compound  theory  remark  E_TS − E_IS, with the adsorbed reactant as initial state [eV]
the reaction CH2N* → CH2* + N* on Pt(111)  r2SCAN+rVV10//rev-vdW-DF2  the same calculation in rev-vdW-DF2 missed its lab check  1.93